Calculated properties

| Crystal | Symmetry | Theory | Remark | E$_{mix}$ (ref. CsBaTeF and CsSrTeF, both P4/nmm) [meV/atom] |
|---|---|---|---|---|
| ordered CsBa$_{0.5}$Sr$_{0.5}$TeF | No. 99 | SevenNet-0 (machine-learned potential) | doubtful: the cell and its end members may not have kept one structure | 4.982 |